DFT results

gaseous AlH2Me, name: dihydrido(methyl)aluminium by ωB97M-V//ωB97X-D3(BJ) -> Al 3p share of the extra electron's orbital in the relaxed anion 74 %, Al 3s share of the extra electron's orbital in the relaxed anion 11 %, H 1s share of the extra electron's orbital in the relaxed anion 6 %, share of the extra electron's orbital in the relaxed anion that lies outside the free atoms' occupied shells 7 %, root-mean-square radius of the extra electron's orbital in the relaxed anion 2.4 Å
gaseous AlH(vinyl), name: hydrido(vinyl)aluminium by ωB97M-V//ωB97X-D3(BJ) -> Al 3p share of the extra electron's orbital in the relaxed anion 48 %, Al 3s share of the extra electron's orbital in the relaxed anion 32 %, H 1s share of the extra electron's orbital in the relaxed anion 9 %, C 2p share of the extra electron's orbital in the relaxed anion 5 %, share of the extra electron's orbital in the relaxed anion that lies outside the free atoms' occupied shells 4 %, root-mean-square radius of the extra electron's orbital in the relaxed anion 2.1 Å
gaseous Al(GeH3)Cl2, name: dichloro(germyl)aluminium by ωB97M-V//ωB97X-D3(BJ) -> Al 3p share of the extra electron's orbital in the relaxed anion 37 %, Al 3s share of the extra electron's orbital in the relaxed anion 26 %, Cl 3p share of the extra electron's orbital in the relaxed anion 12 %, Ge 4p share of the extra electron's orbital in the relaxed anion 6 %, H 1s share of the extra electron's orbital in the relaxed anion 5 %, share of the extra electron's orbital in the relaxed anion that lies outside the free atoms' occupied shells 10 %
gaseous Al(NEtMe)3, name: tris(ethylmethylamido)aluminium by ωB97M-V//ωB97X-D3(BJ) (remark: the ion is at best metastable) -> Al 3p share of the extra electron's orbital in the relaxed anion 51 %, Al 3s share of the extra electron's orbital in the relaxed anion 20 %, N 2p share of the extra electron's orbital in the relaxed anion 12 %, share of the extra electron's orbital in the relaxed anion that lies outside the free atoms' occupied shells 7 %, root-mean-square radius of the extra electron's orbital in the relaxed anion 2.3 Å
gaseous AlMe2(OPh), name: dimethyl(phenoxo)aluminium by ωB97M-V//ωB97X-D3(BJ) -> Al 3p share of the extra electron's orbital in the relaxed anion 47 %, Al 3s share of the extra electron's orbital in the relaxed anion 20 %, C 2p share of the extra electron's orbital in the relaxed anion 8 %, H 1s share of the extra electron's orbital in the relaxed anion 6 %, share of the extra electron's orbital in the relaxed anion that lies outside the free atoms' occupied shells 13 %, root-mean-square radius of the extra electron's orbital in the relaxed anion 2.4 Å